formula  case  method  remark  result
dissociative attachment process e + RuO2(OH) → O + RuO(OH)⁻ in the gas phase  -  PBE0-D3(BJ)//ωB97X-D3(BJ)  not checked against measurements; a ground state's spin is unsure  thermochemical threshold energy at 0 K 3.17 eV
a free-standing (010) film of 2 cation layers cut from polar orthorhombic (Pmn21) HfO2  indexed on a 3.4 × 5.1 × 3.8 Å cell, bare  HSE06 on r2SCAN+rVV10 geometries  this method missed its lab check; the k-mesh can miss a band edge  ionisation energy (from the bulk band edge, mean of both faces) 8.57 eV
Mo(110) (clean surface)  C atom (bonded to 3 H and Si; one of 3 alike) of intact adsorbed SiMe3(OEt), areal coverage of 0.89 per square nanometer  r2SCAN on r2SCAN+rVV10 geometries  the hole is probably overscreened in this small cell; a charge-transfer final state, so the main line may lie higher  Bader charge of C (with the core hole, counting its charge) -1.43 e; adsorbate's gain of Bader electrons with the core hole (which overstates the charge transfer) 0.54
the reaction RuI2* → RuI* + I* on Ru(0001)  -  rev-vdW-DF2  this method missed its lab check  activation barrier from the adsorbed reactant 0.05 eV
low-density non-crystalline InGaZnO4 (mass density 5.53 g/cm³)  Zn atom (bonded to 5 O; 3.67 Å from the defect) at interstitial H (charge +1; as a hydroxyl; nearest metals In at 2.6 Å, In at 2.6 Å, Zn at 2.8 Å, Ga at 3.0 Å and Ga at 3.0 Å)  HSE06 on r2SCAN geometries  such values missed their lab check; a learned potential made the glass  quadrupole coupling C_Q of ⁶⁷Zn -12.5 MHz
amorphous In-Ga-Zn oxide (In:Ga:Zn = 1:1:4)  H atom (neighbours Zn at 1.62 Å (which has 3 O), Zn at 1.71 Å (3 O); nearest O at 2.56 and 2.58 Å) at an O vacancy holding two H (charge 0; as two H on metals; the missing O was bonded to 1 In and 3 Zn; nearest metals Zn at 1.9 Å, Zn at 2.1 Å, Zn at 2.3 Å, In at 2.6 Å and Zn at 3.1 Å)  r²SCAN  such values missed their lab check, which had only other elements; a learned potential made the glass  quadrupole coupling C_Q of ²H 0.056 MHz; field-gradient asymmetry η 0.64
a-TiO2 slab with 4.1 surface OH per nm²  reaction O-[C6H11]* + Hf(NMe2)4 → O-Hf(NMe2)3* + [C6H11]NMe2 (Hf(NMe2)4 = tetrakis(dimethylamido)hafnium) at a full inhibitor layer of 3-hexyne (bound by hexyne + H* → C6H11*; 2.7 per nm²), less one molecule per cell,, 1.46 nm² periodic slab model  r2SCAN+rVV10  one patch of a glass that a learned potential made  reacting C-N distance at the transition state 2.10 Å; reacting Hf-O distance at the transition state 2.27 Å; reacting C-O distance at the transition state 1.39 Å; reacting Hf-N distance at the transition state 2.28 Å
pristine TiN(100)  inhibitor layer of aniline (bound by aniline → C6H6N* + ½ H2), 1.78 nm² periodic slab model  rev-vdW-DF2//r2SCAN+rVV10  r2SCAN+rVV10 missed its lab check on layers' densities and losses; its electronic state is in doubt  reaction energy per added molecule (from 0 to 0.6 per nm²) -0.99 eV; reaction energy per added molecule (from 0.6 to 1.1 per nm²) -1.03 eV; reaction energy per added molecule (from 1.1 to 1.7 per nm²) -1.08 eV; reaction energy per added molecule (from 1.7 to 2.2 per nm²) -1.09 eV; reaction energy per added molecule (from 2.2 to 2.8 per nm²) -0.98 eV; reaction energy per added molecule (from 2.8 to 3.4 per nm²) -1.03 eV
gaseous Nb(O)Me3  name: trimethyloxoniobium  ωB97M-V//ωB97X-D3(BJ)  -  C 2p share of the orbital emptied by vertical ionization 61 %; Nb 4d share of the orbital emptied by vertical ionization 22 %; O 2p share of the orbital emptied by vertical ionization 8 %; root-mean-square radius of the orbital emptied by vertical ionization 1.9 Å
amorphous organosilica (SiCOH) with a quarter of its siloxane linkages replaced by Si-CH2-Si (represented by Si32C16O48H32)  reaction Si-O + NH3 → Si-NH2 + H-O of one molecule with one Si-O bond, molecule alongside, prior to cleavage of one 1.62 Å bond chosen for its low-lying saddle point, between the attacked Si (bonded to 4 O) and the leaving O (bonded to 2 Si, angle at O 135°)  r2SCAN+rVV10  the glass is a bond-switching model  Bader charge of the attacked Si 3.27 e; Bader charge of the leaving O -1.64 e; Bader charge of the molecule's N -1.30 e; Bader charge of the transferred H 0.44 e
gallium–germanium neutral-atom pair in isolation  collision: head-on, energy: CM frame, electronic state: lowest found  scalar-relativistic Hartree-Fock  not checked against measurements  distance of closest approach (at 1 eV) 1.917 Å; distance of closest approach (at 3 eV) 1.787 Å; distance of closest approach (at 10 eV) 1.545 Å; distance of closest approach (at 30 eV) 1.280 Å; distance of closest approach (at 100 eV) 1.009 Å; distance of closest approach (at 300 eV) 0.800 Å
dissociation step *HCOOH → *HCO + *OH on the (211) facet of Rh  -  harmonic transition-state theory on optB88-vdW//rev-vdW-DF2  the same calculation in rev-vdW-DF2 missed its lab check on barriers  log10 of the forward rate constant in s⁻¹ (200 °C) 5.5; log10 of the forward rate constant in s⁻¹ (300 °C) 6.6; log10 of the forward rate constant in s⁻¹ (400 °C) 7.3; log10 of the backward rate constant in s⁻¹ (300 °C, per site at unit coverages) 3.0; log10 of the reaction probability per collision from the gas (300 °C) -1.0
amorphous oxide with a metal composition of In:Ga:Zn = 10:1:1  In atom (bonded to 6 O at 2.09 to 2.27 Å), melt-quench model no. 3, without defects  r2SCAN with semicore states  such values missed their lab check, which had only other elements; a learned potential made the glass  quadrupole coupling C_Q of ¹¹⁵In 243 MHz
reaction Co(Me-amd)2(g) → Co(s) + 2 CH3CN(g) + 2 HCN(g) + H2(g) + 2 CH4(g)  Me-amd: N,N'-dimethylacetamidinate  rev-vdW-DF2  this method missed its lab check, putting depositions too far uphill  electronic reaction energy 2.59 eV; reaction free energy with each gas at 1 bar (200 °C) -2.09 eV; reaction free energy with each gas at 1 bar (300 °C) -2.93 eV; reaction free energy with each gas at 1 bar (400 °C) -3.76 eV
Si(111) capped by a monolayer of H, one on each topmost Si  etch step (*Si)GeHF2 → *SiF + GeHF(g) (GeHF leaving), in-plane supercell area: 1.15 nm2  transition-state theory on ωB97M-V//r2SCAN+rVV10 with a CCSD(T) cluster correction  r2SCAN+rVV10 missed its lab check on barriers  log10 of the rate constant of crossing the barrier in s⁻¹ (25 °C) -11.4; log10 of the rate constant of crossing the barrier in s⁻¹ (250 °C) -0.9; log10 of the rate constant of crossing the barrier in s⁻¹ (600 °C) 4.6
hydroxylated α-cristobalite SiO2(101) with 4.9 single silanols per nm²  reaction O-AlEt2* + NH3 → O-AlEt(NH2)* + C2H6 (co-reactant's ligand exchange; following O-H* + AlEt3 → O-AlEt2* + C2H6; the grafted Al is bonded to one O and one OH of the surface), 1.63 nm² simulation cell  transition-state theory on HSE06-D3(BJ)//r2SCAN+rVV10  r2SCAN+rVV10 missed its lab check on barriers  log10 of the rate of crossing the barrier in s⁻¹ (from the gas at 1 Torr, per free site, 200 °C) 4.3; log10 of the rate of crossing the barrier in s⁻¹ (from the gas at 1 Torr, per free site, 300 °C) 4.0; log10 of the rate of crossing the barrier in s⁻¹ (from the gas at 1 Torr, per free site, 400 °C) 3.7; log10 of the rate constant of crossing the barrier in s⁻¹ (from the adsorbed state, 100 °C) 2.3; log10 of the rate constant of crossing the barrier in s⁻¹ (from the adsorbed state, 200 °C) 4.4; log10 of the rate constant of crossing the barrier in s⁻¹ (from the adsorbed state, 300 °C) 5.8
gaseous Co(OMe)  name: methoxocobalt  B2GP-PLYP-D3(BJ)//ωB97X-D3(BJ)  a ground state's spin is unsure  electronic energy of the quintet relative to the triplet -0.05 eV
8-formula-unit anatase TiO2 supercell with 1 Si substituted for Ti  (001) film, 0% epitaxial strain, P-42m phase, ideal anatase axes, a ≤ b  LDA  the same calculation in r2SCAN+rVV10 missed its lab check; r2SCAN+rVV10 missed a lab check of how strain shifts anatase's soft mode  soft-mode frequency along a 263 cm-1; soft-mode frequency along b 263 cm-1; soft-mode frequency along c 236 cm-1; soft-mode share of the ionic permittivity along a 0.26; soft-mode share of the ionic permittivity along b 0.26; soft-mode share of the ionic permittivity along c 0.10
one Al atom on unsupported 1T-PtSe2 monolayer with one missing Pt atom  relaxed adsorption geometry, approach from above, periodic sheet of 47 atoms  HSE06+rVV10 on r2SCAN+rVV10 geometries  -  highest filled level relative to the vacuum (on the atom's side) -5.16 eV; lowest empty level relative to the vacuum (on the atom's side) -4.52 eV
a-Si3N4 with 4.3 NH2/nm² and 4.3 NH/nm²  reaction [C2H3O2]* + MoO2Br2 → Br* + [C2H3O2]MoO2Br at a full inhibitor layer of acetic acid (bound by AcOH + NH2* → C2H3O2* + NH3; 4.3 per nm²), 1.16 nm² periodic slab model  rev-vdW-DF2//r2SCAN+rVV10  not checked against measurements; from a constrained structure, not a true saddle; its edge-sharing tetrahedra may be unusually reactive; one patch of a glass that a learned potential made; the slab has a lower form  transition-state energy (relative to the separated reactants) 1.54 eV; activation barrier (from the adsorbed state) 2.28 eV
one Sn atom on a free-standing 1H-TaS2 sheet with an isolated Ta vacancy  as adsorbed  rev-vdW-DF2  -  Bader charge of Sn 1.00 e; Hirshfeld moment of Sn 0.00 μB; net spin moment 0 μB; shortest Sn-S distance 2.55 Å
antipolar Pbca phase of Hf0.5Zr0.5O2 with Lu and Ta substituted on 6.25% and 6.25% of the cation sites, respectively  stress-free, Hf14Zr14Lu2Ta2O64 SQS supercell, one configuration  HSE06 on r2SCAN+rVV10 geometries  not checked against measurements  highest filled level relative to the polar Pca21 phase's (aligned at the anions) -0.12 eV; lowest empty level relative to the polar Pca21 phase's (aligned at the anions) -0.12 eV
an extra Al atom in organosilicate glass (SiCOH) with two methyl groups to three Si  charge 0, mean over cells' lowest sites  PBEsol on r2SCAN geometries  not checked against measurements; the glass is a bond-switching model  solution energy (against bulk Al) 2.37 eV; solution energy (against a free Al atom) -1.44 eV
amorphous oxide with a metal composition of In:Ga:Zn = 4:1:1  O atom (bonded to 1 In, 1 Ga and 1 Zn; 3.00 Å from the defect) at interstitial H (charge +1; as a hydroxyl; nearest metals Ga at 2.4 Å, In at 2.7 Å, In at 2.7 Å, Ga at 2.9 Å and Ga at 3.1 Å)  LAK on r2SCAN geometries  such values missed their lab check; a learned potential made the glass  quadrupole coupling C_Q of ¹⁷O 5.01 MHz